DFT results

compound  system  method  remark  tilt angle of the tails relative to the surface normal [°]
pristine α-Al2O3(0001)  ordered monolayer of the carboxylic acid C12H24O3 (R-COOH → RCOO* + H*, R = 11-hydroxyundecyl, H* on a surface anion), 2.56 molecules/nm², 1 per cell  rev-vdW-DF2  this kind of calculation missed its lab check; such tilts were far too large  61
bare Mo(110)  ordered monolayer of the carboxylic acid C12H24O2 (R-COOH → RCOO* + ½ H2, R = undecyl), 3.58 molecules per nm², 1 per cell  rev-vdW-DF2  this kind of calculation missed its lab check; such tilts were far too large; a carboxylate has bent over, and binds through its carbon too  51
bare monoclinic HfO2(-111) substrate  ordered monolayer of the thiol C10H5F17S (R-SH → RS* + H*, R = 1H,1H,2H,2H-perfluorodecyl, H* on a surface anion), 2.29 molecules/nm², 1 per cell  rev-vdW-DF2  this kind of calculation missed its lab check; such tilts were far too large  53
pristine Cu(100)  ordered monolayer of the sulfonic acid C18H38O3S (R-SO3H → RSO3* + ½ H2, R = octadecyl), 3.94 molecules/nm², 1 per cell  rev-vdW-DF2  this kind of calculation missed its lab check; such tilts were far too large  48
pristine W(110)  ordered monolayer of the phosphonic acid C8H19O3P (R-PO(OH)2 → RPO3* + H2, R = octyl), 4.72 molecules/nm², 1 per cell  rev-vdW-DF2  this kind of calculation missed its lab check; such tilts were far too large  34